Simulation summary

1. Mo (space group Im-3m), ordered alloy with Li on 1 of 16 Mo sites, neutral Mo15Li cell of symmetry Pm-3m, in tension along [100], other stresses relaxed: DFT (r2SCAN) true stress at 1% tensile strain 3.46 GPa, true stress at 2.5% tensile strain 8.24 GPa, true stress at 5% tensile strain 15.1 GPa, true stress at 7.5% tensile strain 20.4 GPa, true stress at 10% tensile strain 24.5 GPa, true stress at 12.5% tensile strain 26.9 GPa
2. hexagonal SiC (silicon carbide) (space group P6₃mc), 6H polytype, in tension along [2-1-10], other stresses relaxed: DFT (r2SCAN) true stress at 1% tensile strain 4.85 GPa, true stress at 2.5% tensile strain 11.7 GPa, true stress at 5% tensile strain 21.8 GPa, true stress at 7.5% tensile strain 30.5 GPa, true stress at 10% tensile strain 37.8 GPa, true stress at 12.5% tensile strain 43.8 GPa
3. tetragonal ZrO₂ (zirconium dioxide) (space group P4₂/nmc), tetragonal structure, in tension along [110], other stresses relaxed: RPBE (remark: past the first instability in r2SCAN) true stress at 5% tensile strain 16.8 GPa, true stress at 7.5% tensile strain 24.4 GPa, true stress at 10% tensile strain 31.3 GPa, true stress at 12.5% tensile strain 37.6 GPa, true stress at 15% tensile strain 43.4 GPa, true stress at 17.5% tensile strain 48.6 GPa